Relaxed structures from a DFT study of CHCNH2 adsorbed on Al/Cu-terminated θ-CuAl2(101)

They can include metastable forms and reference structures, such as a clean host or a free molecule. Learned potentials proposed many of the starting structures, and made any amorphous part.

A slab (Al48C2Cu24H3N), relaxed in rev-vdW-DF2 with the first 30 atoms held:
78
Lattice="12.0884 0 0 -3.0221 11.6434 0 0 0 22.5" pbc="T T F"
Al 3.979 2.763 6
Al 10.023 2.763 6
Al 0.957 6.644 6
Al 7.001 6.644 6
Al -2.065 10.525 6
Al 3.979 10.525 6
Cu 0 1.254 6.348
Cu 6.044 1.254 6.348
Cu 3.022 5.135 6.348
Cu 9.066 5.135 6.348
Cu 0 9.016 6.348
Cu 6.044 9.016 6.348
Al 0.957 3.626 6.696
Al 7.001 3.626 6.696
Al 3.979 7.507 6.696
Al 10.023 7.507 6.696
Al 0.957 11.388 6.696
Al 7.001 11.388 6.696
Al 2.065 1.235 7.896
Al 8.11 1.235 7.896
Al -0.957 5.116 7.896
Al 5.088 5.116 7.896
Al 2.065 8.997 7.896
Al 8.11 8.997 7.896
Cu 3.022 3.607 8.244
Cu 9.066 3.607 8.244
Cu 0 7.488 8.244
Cu 6.044 7.488 8.244
Cu 3.022 11.369 8.244
Cu 9.066 11.369 8.244
Al 5.076 2.091 8.588
Al 11.112 2.086 8.581
Al 2.071 5.96 8.614
Al 8.063 5.963 8.595
Al -0.97 9.839 8.617
Al 5.064 9.844 8.594
Al 0.967 3.548 9.744
Al 7.02 11.344 9.735
Al 6.999 3.58 9.767
Al 10.021 7.437 9.757
Al 4.009 7.47 9.791
Al 0.974 11.351 9.759
Cu 3.009 2.023 10.137
Cu 9.038 2.043 10.136
Cu -0.024 5.907 10.131
Cu 9.044 9.801 10.146
Cu 6.014 5.956 10.201
Cu 2.992 9.826 10.155
Al 0.978 0.491 10.502
Al 4.013 4.325 10.472
Al 10.016 4.37 10.503
Al 0.864 8.307 10.454
Al 6.951 8.306 10.532
Al 6.992 0.469 10.551
Al 11.106 1.999 11.624
Al 2.014 5.755 11.621
Al 5.025 1.984 11.688
Al 8.062 5.879 11.651
Al -1.016 9.804 11.727
Al 5.039 9.832 11.715
Cu 2.809 8.053 11.9
Cu 3.036 0.433 12.05
Cu 9.12 0.467 12.02
Cu -0.006 4.295 12.026
Cu 9.076 8.191 12.036
Cu 6.044 4.304 12.052
Al 1.684 2.547 12.332
Al 7.696 2.52 12.332
Al -1.365 6.394 12.334
Al 7.752 10.335 12.311
Al 4.634 6.344 12.379
Al 1.782 10.441 12.387
C 4.142 8.947 13.292
C 2.847 9.284 13.663
N 4.872 7.839 13.935
H 5.869 8.06 14.069
H 2.412 8.851 14.579
H 4.469 7.55 14.839

A slab (Al48C2Cu24H3N), relaxed in rev-vdW-DF2 with the first 30 atoms held:
78
Lattice="12.0884 0 0 -3.0221 11.6434 0 0 0 22.5" pbc="T T F"
Al 3.979 2.763 6
Al 10.023 2.763 6
Al 0.957 6.644 6
Al 7.001 6.644 6
Al -2.065 10.525 6
Al 3.979 10.525 6
Cu 0 1.254 6.348
Cu 6.044 1.254 6.348
Cu 3.022 5.135 6.348
Cu 9.066 5.135 6.348
Cu 0 9.016 6.348
Cu 6.044 9.016 6.348
Al 0.957 3.626 6.696
Al 7.001 3.626 6.696
Al 3.979 7.507 6.696
Al 10.023 7.507 6.696
Al 0.957 11.388 6.696
Al 7.001 11.388 6.696
Al 2.065 1.235 7.896
Al 8.11 1.235 7.896
Al -0.957 5.116 7.896
Al 5.088 5.116 7.896
Al 2.065 8.997 7.896
Al 8.11 8.997 7.896
Cu 3.022 3.607 8.244
Cu 9.066 3.607 8.244
Cu 0 7.488 8.244
Cu 6.044 7.488 8.244
Cu 3.022 11.369 8.244
Cu 9.066 11.369 8.244
Al 5.079 2.083 8.619
Al 11.1 2.072 8.598
Al 2.046 5.958 8.582
Al 8.101 5.973 8.587
Al -0.987 9.843 8.587
Al 5.097 9.86 8.596
Al 0.964 3.567 9.739
Al 7.03 3.584 9.743
Al 3.98 7.447 9.737
Al 10.037 7.448 9.755
Al 0.959 11.318 9.757
Al 7.017 11.352 9.855
Cu 2.992 2.033 10.145
Cu -0.02 5.924 10.132
Cu 6.027 5.922 10.126
Cu 3 9.8 10.132
Cu 9.071 2.034 10.2
Cu 9.046 9.81 10.153
Al 7.01 0.495 10.49
Al 10.044 4.32 10.544
Al 3.979 4.383 10.486
Al 7.038 8.219 10.46
Al 0.947 8.261 10.498
Al 0.842 0.543 10.597
Al 2.036 5.894 11.63
Al 5.031 9.661 11.604
Al -1.011 9.77 11.624
Al 5.046 2.022 11.678
Al 8.05 5.848 11.664
Al 11.043 2.085 11.892
Cu 3.035 0.431 12.026
Cu 6.017 4.337 12.009
Cu 0.079 4.356 12.02
Cu 9.105 8.145 12.024
Cu 3.014 8.187 12.022
Cu 8.962 0.289 12.141
Al 1.714 2.573 12.314
Al 7.76 2.69 12.305
Al -1.355 6.373 12.341
Al 4.694 6.438 12.325
Al 1.645 10.271 12.341
Al 7.636 10.109 12.367
C 8.744 1.726 13.706
C 10.145 1.719 13.684
H -0.194 1.402 14.739
H 8.24 1.474 14.656
N 10.879 1.402 14.773
H 10.443 1.159 15.662

A slab (Al48C2Cu24H3N), relaxed in rev-vdW-DF2 with the first 30 atoms held:
78
Lattice="12.0884 0 0 -3.0221 11.6434 0 0 0 22.5" pbc="T T F"
Al 3.979 2.763 6
Al 10.023 2.763 6
Al 0.957 6.644 6
Al 7.001 6.644 6
Al -2.065 10.525 6
Al 3.979 10.525 6
Cu 0 1.254 6.348
Cu 6.044 1.254 6.348
Cu 3.022 5.135 6.348
Cu 9.066 5.135 6.348
Cu 0 9.016 6.348
Cu 6.044 9.016 6.348
Al 0.957 3.626 6.696
Al 7.001 3.626 6.696
Al 3.979 7.507 6.696
Al 10.023 7.507 6.696
Al 0.957 11.388 6.696
Al 7.001 11.388 6.696
Al 2.065 1.235 7.896
Al 8.11 1.235 7.896
Al -0.957 5.116 7.896
Al 5.088 5.116 7.896
Al 2.065 8.997 7.896
Al 8.11 8.997 7.896
Cu 3.022 3.607 8.244
Cu 9.066 3.607 8.244
Cu 0 7.488 8.244
Cu 6.044 7.488 8.244
Cu 3.022 11.369 8.244
Cu 9.066 11.369 8.244
Al 5.091 2.091 8.59
Al 11.097 2.085 8.586
Al 2.043 5.954 8.615
Al 8.081 5.952 8.61
Al -0.977 9.838 8.583
Al 5.081 9.857 8.587
Al 3.979 7.477 9.704
Al 10.037 7.452 9.738
Al 0.952 11.331 9.733
Al 0.958 3.553 9.759
Al 7.024 3.568 9.815
Al 7.021 11.326 9.756
Cu 3.007 2.045 10.136
Cu 2.994 9.808 10.118
Cu 9.044 9.799 10.133
Cu 9.05 2.043 10.161
Cu -0.036 5.914 10.151
Cu 6.043 5.908 10.19
Al 7.042 0.441 10.453
Al 0.953 0.497 10.495
Al 4.017 4.372 10.529
Al 7.023 8.186 10.546
Al 0.935 8.275 10.482
Al 9.896 4.428 10.593
Al 5.048 1.902 11.591
Al 11.081 2.006 11.622
Al -0.999 9.778 11.643
Al 2.032 5.915 11.669
Al 5.017 9.718 11.664
Al 8.005 5.953 11.947
Cu 3.016 0.43 12.021
Cu 9.113 0.359 12.021
Cu 0.015 4.314 12.023
Cu 2.962 8.231 11.996
Cu 9.138 8.221 12.024
Cu 6.056 4.158 12.112
Al 4.785 6.685 12.23
Al 1.641 2.508 12.34
Al -1.334 6.432 12.331
Al 7.716 10.24 12.341
Al 1.665 10.324 12.322
Al 7.64 2.29 12.371
C 6.973 5.38 13.564
C 5.7 5.894 13.823
H 7.519 4.928 14.413
N 5.103 5.822 15.039
H 4.17 6.189 15.189
H 5.549 5.349 15.822

A slab (Al48C2Cu24H3N), relaxed in rev-vdW-DF2 with the first 30 atoms held:
78
Lattice="12.0884 0 0 -3.0221 11.6434 0 0 0 22.5" pbc="T T F"
Al 3.979 2.763 6
Al 10.023 2.763 6
Al 0.957 6.644 6
Al 7.001 6.644 6
Al -2.065 10.525 6
Al 3.979 10.525 6
Cu 0 1.254 6.348
Cu 6.044 1.254 6.348
Cu 3.022 5.135 6.348
Cu 9.066 5.135 6.348
Cu 0 9.016 6.348
Cu 6.044 9.016 6.348
Al 0.957 3.626 6.696
Al 7.001 3.626 6.696
Al 3.979 7.507 6.696
Al 10.023 7.507 6.696
Al 0.957 11.388 6.696
Al 7.001 11.388 6.696
Al 2.065 1.235 7.896
Al 8.11 1.235 7.896
Al -0.957 5.116 7.896
Al 5.088 5.116 7.896
Al 2.065 8.997 7.896
Al 8.11 8.997 7.896
Cu 3.022 3.607 8.244
Cu 9.066 3.607 8.244
Cu 0 7.488 8.244
Cu 6.044 7.488 8.244
Cu 3.022 11.369 8.244
Cu 9.066 11.369 8.244
Al 5.064 2.071 8.577
Al 11.106 2.087 8.578
Al 2.054 5.977 8.583
Al 8.076 5.96 8.589
Al -0.982 9.846 8.578
Al 5.061 9.838 8.586
Al 7.011 3.546 9.726
Al 0.956 3.571 9.75
Al 10.021 7.443 9.748
Al 0.966 11.323 9.735
Al 7.009 11.332 9.729
Al 3.996 7.481 9.791
Cu 3 2.037 10.143
Cu 9.045 2.025 10.132
Cu -0.053 5.91 10.126
Cu 6.03 5.926 10.15
Cu 9.052 9.794 10.125
Cu 3.032 9.782 10.21
Al 0.947 0.498 10.492
Al 4.005 4.324 10.514
Al 10.001 4.366 10.501
Al 0.942 8.241 10.51
Al 6.946 8.3 10.527
Al 7.031 0.424 10.55
Al 5.05 1.941 11.632
Al 11.075 1.995 11.648
Al 1.96 5.787 11.585
Al -1.021 9.771 11.637
Al 8.048 5.869 11.657
Al 5.07 9.782 11.831
Cu 2.993 0.442 12.029
Cu 9.122 0.433 12.024
Cu 6.095 4.231 11.983
Cu -0.032 4.288 12.027
Cu 9.07 8.184 12.015
Cu 2.854 8.102 12.103
Al 4.759 6.312 12.247
Al 1.641 2.531 12.34
Al 7.725 2.476 12.342
Al -1.386 6.383 12.338
Al 1.623 10.334 12.294
Al 7.813 10.367 12.298
C 4.211 7.589 13.635
C 4.597 8.94 13.62
H 3.825 7.174 14.584
N 4.536 9.709 14.728
H 4.805 10.689 14.691
H 4.217 9.343 15.624
